We ran r2SCAN on a neutral N vacancy defect (VN) (site 1 of 6) in Ga3In2ScN6 (space group Cm) (36-atom host supercell, chemical potentials taken from the elemental phases) and found that its defect formation energy is 2.6 eV.
When a neutral S vacancy defect (VS) (site 1 of 3) in Cd3Mg2S3Te2 (space group Cm) (30-atom host supercell, chemical potentials taken from the elemental phases) is calculated with HSE06 (remark: doubtful: it includes the strain energy of another functional's geometry), the defect formation energy is 4.5 eV.
We ran PBEsol on a neutral Ga vacancy defect (VGa) in Al2GaSb3 (space group P2) (24-atom host supercell, chemical potentials taken from the elemental phases) and found that its defect formation energy is 2.3 eV.
When a neutral Ce vacancy defect (VCe) in AgCeAs2 (space group P4/nmm) (32-atom host supercell, chemical potentials taken from the elemental phases) is calculated with r2SCAN (remark: doubtful: it includes the strain energy of another functional's geometry), the defect formation energy is 4.6 eV.